- In₂Sc₂Sb₃F₃ (space group C2): PET-MAD-S 1.6+D3(BJ) (machine-learned potential) E_form -1.70 eV per atom
- SnNbHfS₆ (space group P3̄1m): r2SCAN+D3(BJ) E_form -1.16 eV per atom
- Ag₂SrF₈ (space group I422): r²SCAN E_form -2.06 eV per atom
- Zn₆HgS₇ (space group R3m): BEEF-vdW (remark: doubtful: it includes the strain energy of another functional's geometry) E_form -0.73 eV per atom